In dangling bond (backed by two As and two O) with added OH near the interface of Al2O3 on In-terminated InAs(001), 1.0 Å below interface 1 on the InAs side, top Al2O3/cation-terminated InAs(001) interface / HISS (remark: one site in one model; shallow levels aren't counted; a lower structure may be missing; the passivant also bonds to other atoms) / stable charge state across the InAs band gap: 0.00 e